Computed values

formula  symmetry  system  experiment  theory  result
tetragonal DyNi₂As₂  #139  -  -  DFT-PBEsol  crystallographic density D$_{x}$ 9.23 g cm⁻³; density of states at the Fermi level 0.34 per eV per atom
In$_{2}$O$_{6}$SnZn  #146  -  -  DFT-r2SCAN  crystallographic density D$_{x}$ 7.02 g cm⁻³; ΔE vs. competing phases 40 meV atom⁻¹; cohesive energy (E$_{coh}$) 4.43 eV atom⁻¹
Co$_{3}$MoTi$_{4}$  #123  -  -  DFT-r2SCAN  crystallographic density D$_{x}$ 6.90 g cm⁻³; ΔE vs. competing phases 30 meV atom⁻¹; cohesive energy (E$_{coh}$) 5.12 eV atom⁻¹; density of states at the Fermi level 0.66 per eV per atom
AsBi$_{3}$Te$_{6}$  #160  -  -  r2SCAN+rVV10  crystallographic density D$_{x}$ 7.30 g cm⁻³; ΔE vs. competing phases 22 meV atom⁻¹; cohesive energy (E$_{coh}$) 2.73 eV atom⁻¹
CsLuSe$_{3}$Zn  #63  -  -  r2SCAN+rVV10  crystallographic density D$_{x}$ 5.88 g cm⁻³; ΔE vs. competing phases -32 meV atom⁻¹; cohesive energy (E$_{coh}$) 4.15 eV atom⁻¹
Au$_{15}$Pt  #187  -  -  DFT-r2SCAN  crystallographic density D$_{x}$ 18.77 g cm⁻³; ΔE vs. competing phases 12 meV atom⁻¹; cohesive energy (E$_{coh}$) 3.55 eV atom⁻¹; density of states at the Fermi level 0.34 per eV per atom
BaO$_{5}$Y$_{2}$Zn  #62  -  -  r2SCAN+rVV10  crystallographic density D$_{x}$ 6.21 g cm⁻³; ΔE vs. competing phases -2 meV atom⁻¹; cohesive energy (E$_{coh}$) 6.21 eV atom⁻¹
Cu$_{2}$HfIn  #194  -  -  DFT-r2SCAN  crystallographic density D$_{x}$ 10.68 g cm⁻³; ΔE vs. competing phases -11 meV atom⁻¹; cohesive energy (E$_{coh}$) 4.37 eV atom⁻¹; density of states at the Fermi level 0.31 per eV per atom
niobium monoboride (NbB)  #225  -  NbB (Cmcm): density = 7.5 g/cm³ (theoretical (X-ray) density)  DFT-r2SCAN  crystallographic density D$_{x}$ 7.03 g cm⁻³; cohesive energy (E$_{coh}$) 6.99 eV atom⁻¹; density of states at the Fermi level 0.195 per eV per atom
Ca16GaAl23O52  I-4  -  -  DFT-r2SCAN  crystallographic density D$_{x}$ 2.63 g cm⁻³; ΔE vs. competing phases 40 meV atom⁻¹; cohesive energy (E$_{coh}$) 6.14 eV atom⁻¹
Rh$_{34}$S$_{30}$Si  #221  treated as non-magnetic  -  DFT-r2SCAN  crystallographic density D$_{x}$ 7.48 g cm⁻³; cohesive energy (E$_{coh}$) 4.82 eV atom⁻¹; density of states at the Fermi level 0.434 per eV per atom
Au$_{4}$Ca$_{3}$  #148  -  -  DFT-r2SCAN  crystallographic density D$_{x}$ 9.29 g cm⁻³; ΔE vs. competing phases 2 meV atom⁻¹; cohesive energy (E$_{coh}$) 3.67 eV atom⁻¹; density of states at the Fermi level 0.37 per eV per atom
SiTaTi  #69  -  -  DFT-r2SCAN  crystallographic density D$_{x}$ 9.05 g cm⁻³; ΔE vs. competing phases -11 meV atom⁻¹; cohesive energy (E$_{coh}$) 6.43 eV atom⁻¹; density of states at the Fermi level 0.59 per eV per atom
NaCN2H  Pbcm  -  -  DFT-r2SCAN  crystallographic density D$_{x}$ 1.84 g cm⁻³; ΔE vs. competing phases 41 meV atom⁻¹; cohesive energy (E$_{coh}$) 4.47 eV atom⁻¹
Li5Sn2  R-3m  -  density = 3.5 g/cm³ (rhombohedral, directly measured density)  DFT-r2SCAN  crystallographic density D$_{x}$ 3.58 g cm⁻³; ΔE vs. competing phases 0 meV atom⁻¹; cohesive energy (E$_{coh}$) 2.49 eV atom⁻¹; density of states at the Fermi level 0.15 per eV per atom
BPd$_{8}$  #225  -  -  DFT-r2SCAN  crystallographic density D$_{x}$ 11.12 g cm⁻³; cohesive energy (E$_{coh}$) 4.45 eV atom⁻¹; density of states at the Fermi level 0.851 per eV per atom
Ir$_{2}$Te$_{2}$V  #62  -  -  r2SCAN+rVV10  crystallographic density D$_{x}$ 11.19 g cm⁻³; ΔE vs. competing phases 193 meV atom⁻¹; cohesive energy (E$_{coh}$) 5.32 eV atom⁻¹; density of states at the Fermi level 0.54 per eV per atom
Bi$_{2}$NiZr$_{6}$  #189  -  -  DFT-r2SCAN  crystallographic density D$_{x}$ 8.53 g cm⁻³; ΔE vs. competing phases -55 meV atom⁻¹; cohesive energy (E$_{coh}$) 5.26 eV atom⁻¹; density of states at the Fermi level 0.72 per eV per atom
C$_{18}$MgRh$_{17}$V$_{36}$  #187  -  -  DFT-r2SCAN  crystallographic density D$_{x}$ 7.72 g cm⁻³; ΔE vs. competing phases 35 meV atom⁻¹; cohesive energy (E$_{coh}$) 6.08 eV atom⁻¹; density of states at the Fermi level 0.77 per eV per atom
P$_{2}$Sr  #14  -  -  DFT-r2SCAN  crystallographic density D$_{x}$ 3.39 g cm⁻³; ΔE vs. competing phases -1 meV atom⁻¹; cohesive energy (E$_{coh}$) 3.82 eV atom⁻¹
Fe5Si2B  I4/mcm  -  -  DFT-PBEsol  crystallographic density D$_{x}$ 7.17 g cm⁻³; ΔE vs. competing phases 56 meV atom⁻¹; density of states at the Fermi level 0.94 per eV per atom
MgZr2O5  Cmcm  -  -  DFT-r2SCAN  crystallographic density D$_{x}$ 4.42 g cm⁻³; ΔE vs. competing phases 54 meV atom⁻¹; cohesive energy (E$_{coh}$) 6.91 eV atom⁻¹
cubic BaNbO$_{3}$  -  -  -  DFT-HSE06  crystallographic density D$_{x}$ 6.80 g cm⁻³; ΔE vs. competing phases 6 meV atom⁻¹
Bi2TiO5  Pnma  -  -  DFT-r2SCAN  crystallographic density D$_{x}$ 7.41 g cm⁻³; ΔE vs. competing phases 37 meV atom⁻¹; cohesive energy (E$_{coh}$) 4.98 eV atom⁻¹